Calculated properties

compound  space group  system  theory  remark  result  measured
HfVO4  I-4m2, tetragonal  magnetic moments reversed on every other (101) plane  DFT-PBEsol  doubtful  DOS within ~0.4 eV of E_F 0.420 states/eV per atom  -
SnO2  Fd-3m, cubic  -  HSEsol  -  calculated energy band gap 3.40 eV  SnO2 (phase not stated): band gap 3.5 eV (approximate value, undoped n-type)